DFT results

Calculations on MnCoPt6 (P4mm) with PBEsol+DMFT yield a maximum PM-phase persistent d-shell moment of 3.933 μB and a largest instantaneous d-shell magnetic moment of 4.047 μB.
With hybrid DFT (HSE06), we obtain for K4CdCl6 (R-3c) (-1.5% biaxial strain in the (0001) plane) a calculated direct band gap of 5.568 eV, a total energy per atom referenced to zero strain of 1.735 meV per atom and an average in-plane stress (tensile positive) of -0.527 GPa.